formula  case  theory  remark  result
α-cristobalite SiO2 cut along the (101) plane and hydroxylated to 4.9 Q³ Si–OH groups per nm²  etch step (*O)3Si(CH3) + HF(g) → (*O)3SiF + CH4(g) (HF replacing CH3), 1.63 nm² cell  r2SCAN+rVV10  -  final-state length of the newly formed Si–F bond 1.57 Å
(2×1)-reconstructed Si(100) carrying one H on every dimer atom  etch step (*O)2(*SiH)SiF + HF(g) + H2O(g) → (*O)2SiF2 + *SiH2 + H2O(g) (HF breaking the Si-Si dimer bond, with H2O as the proton's relay; O inserted in two of its back bonds), 1.18 nm² cell  r2SCAN+rVV10  -  product-state length of the new Si-F bond 1.57 Å; product-state length of the new Si-H bond 1.49 Å
β-Si3N4(0001) with a mixed termination of 6.0 OH nm⁻² and 6.0 NH nm⁻²  etch step (*N)2(*NH)Si(OH) + HF(g) + H2O(g) → (*N)(*NH)SiF(OH) + *NH + H2O(g) (HF breaking the Si-N back bond (to *N), with H2O as the proton's relay), 1.50 nm² cell  r2SCAN+rVV10  the surface is metastable, as it has a lower form  final-state length of the newly formed Si–F bond 1.62 Å; final-state length of the newly formed N–H bond 1.02 Å
Si0.5Ge0.5(100) 2×1 with a single F bonded to each dimer atom  etch step (*Ge)(*Si)SiF2 + F(g) → (*Ge)SiF3 + *Si• (F• breaking the Si-Si back bond; once the site has reacted with 1 F2), at a site where one Si atom starts bonded to F at 1.59, F at 1.59, Si at 2.34, Ge at 2.38 Å, 1.22 nm² cell  r2SCAN+rVV10  one random arrangement of the alloy; the path was followed in a higher electronic state  product-state length of the new Si-F bond 1.57 Å